{"compound": "Rb2Ga2As2O7", "space_group": "P-3m1", "method": "HSE", "calculated VBM–CBM gap [eV]": 5.5}
{"compound": "NaHf₂N₃", "space_group": "Immm", "method": "HSE", "calculated VBM–CBM gap [eV]": 1.8}
{"compound": "In₂ZrBr₆", "space_group": "Fm-3m", "method": "HSE", "calculated VBM–CBM gap [eV]": 3.3}
{"compound": "SrSc₂Te₄", "space_group": "P2/m", "method": "HSE", "calculated VBM–CBM gap [eV]": 0.9}